At the GGA-PBE level, a (10-10)-oriented rhombohedral AuAg surface (R-3m) (5.1 Å thin film) shows a surface energy γ of 0.79 J/m^2.
At the GGA-PBEsol level, cubic cesium lead fluoride shows a VRH shear modulus G of 19.06 GPa, a Young's modulus E in the Hill approximation of 50.57 GPa, a C11 of 103.2 GPa, a C12 of 21.22 GPa, a C44 of 10.77 GPa and a Poisson's ratio (Hill) of 0.326.